revTPSS run on Bi1 S1 Sb1 Te2 (space group R3m) finished: calculated band gap Eg = 0.0 eV
PBEsol run on MoH (space group P42/mmc), on the lattice of TiH finished: calculated band gap Eg = 0.0 eV